First-principles data

Calculations on a neutral missing Sc atom in a sheet of InS₃Sc (20-atom cell, from the pure elements) with BLYP (remark: doubtful: the cell, or its vacuum, may be too small for this result) yield a formation enthalpy of 7.12 eV. Calculations on tetragonal Ba₂Se₄Ti(100) surface (space group I4/mmm, #139) (7.4 Å film) with DFT-r2SCAN yield an average nearest-neighbor distance of 2.742 Å, a slab thickness d between the centres of the outermost atoms of 5.583 Å and a shortest nearest-neighbor distance of 2.366 Å. Calculations on monoclinic Al₂AuCa₂Ge₂Pd (space group Pm, #6) with PET-MAD-S 1.6 (machine-learned potential) yield an energy relative to the composition-weighted average of CaPdAlGe and CaAuAlGe in their R3m forms of -4.536 meV atom⁻¹. With N12, we obtain for a neutral missing Sc atom (site 1 of 2) in rhombohedral BiPSc₂ (space group R3m, #160) (28-atom cell, from the pure elements) (remark: doubtful: it includes the strain energy of another functional's geometry) a formation enthalpy of 3.07 eV. Calculations on Ir substituting for Mg in Mg2Si (space group Fm-3m) (1 in 32) with DFT-r2SCAN yield a cell parameter a of 6.304 Å, an average bond length at the dopant site (4 nearest neighbors) of 2.548 Å and a volume change per atom of -1.600 %. With DFT-PBEsol, we obtain for trigonal Ca₃N₂(101̄1) surface (space group P3̄m1, #164) (8.9 Å film) an EA of 1.56 eV. With SevenNet-l3i5 (machine-learned potential), we obtain for tetragonal AlBa₄GaO₂Sr₂ (space group I4/mmm, #139) a volume of 31.8 Å³ per atom. With PET-OMAD-S (machine-learned potential), we obtain for a neutral missing Ag atom in orthorhombic AgPdSc (space group Cmcm, #63) (36-atom cell, from the pure elements) a formation enthalpy of 1.07 eV.